Simulation summary

Compound & System & Functional & Remark & Result \\
\hline
H/Si(001)-(2×1) (fully covered apart from the reacting sites) & band of the scissor of SiH2 bonded to Cl and Si (one mode per cell) at the reacting site after the step SiH2Cl2(g) → SiH2Cl* + Cl* (at the two atoms of one dimer (bare Si and bare Si)), computational cell 2.4 nm² in area & r²SCAN+rVV10 & the product may have lower forms & harmonic frequency 927 1/cm; harmonic wavenumber after deuteration (H → D) 671 1/cm \\
β-Si3N4(0001) with 6.0 NH2/nm² and 6.0 NH/nm² & band of the antisymmetric Mo-F stretch of F bonded to Mo (mixed with the motion of the slab's own bonds; the higher in wavenumber of 2 such; 2 modes per cell) at the reacting site after the step N-MoF5* + NH3 → N-MoF4(NH2)* + HF (earlier: MoF6 binds at N-H and loses F as HF; one surface proton had also moved), computational cell 1.5 nm² in area & rev-vdW-DF2 & such values missed their lab check in r2SCAN+rVV10; the product may have lower forms; less sure, as it couples to atoms that were held & intensity-weighted mean harmonic frequency 529 1/cm \\
amorphous SiO2 surface carrying 4.1 × 10¹⁴ OH/cm² & band of the rock of CH3 bonded to Si (the 2nd highest in wavenumber of 3 such; one mode per cell) at the reacting site after the step O-H* + SiMe3Cl → O-SiMe2Cl* + CH4, computational cell 1.5 nm² in area & DFT-PBEsol & such values missed their lab check in r2SCAN+rVV10; one small patch, and a learned potential made the glass; the product may have lower forms & harmonic frequency 719 1/cm \\
α-Al2O3(0001) (hydroxylated, bridging OH: 15.3 nm⁻²) & band of the bend of CH bonded to two C (mixed with the skeletal bend at CH bonded to two C and Hf; the 4th highest in wavenumber of 7 such; one mode per cell) at the reacting site after the step O-H* + Hf(MeCp)2Me(OMe) → O-Hf(MeCp)2(OMe)* + CH4, computational cell 1.4 nm² in area & DFT-PBEsol & such values missed their lab check in r2SCAN+rVV10; the product may have lower forms & harmonic frequency 932 1/cm \\
H-covered 4H-SiC(0001) & band of the bend of SiH bonded to three C (2 modes per cell) at the reacting site before the step SiH3(g) + H* → SiH4(g) (at a surface Si atom), computational cell 1.0 nm² in area & DFT-PBEsol & less sure, as it couples to atoms that were held & intensity-weighted mean harmonic frequency 738 1/cm \\
monoclinic HfO2 & C substitutional on O paired with a Nb substitutional on Hf (C_O–Nb_Hf), charge +2, at a 3-fold site of O, C1 symmetry, local vibrational mode: the only one, mainly a stretch of O-C & PBEsol at r²SCAN's lattice & its lab check passed, but had no case like this & harmonic vibrational frequency 989 1/cm \\
gaseous VO2Cl⁻ & doublet, anion of: chlorodioxovanadium & ωB97X-D3(BJ) & - & ω_1 (harmonic, 6 modes in ascending order) 118 1/cm; ω_2 (harmonic, 6 modes in ascending order) 165 1/cm; ω_3 (harmonic, 6 modes in ascending order) 276 1/cm; ω_4 (harmonic, 6 modes in ascending order) 410 1/cm; ω_5 (harmonic, 6 modes in ascending order) 986 1/cm; ω_6 (harmonic, 6 modes in ascending order) 1018 1/cm \\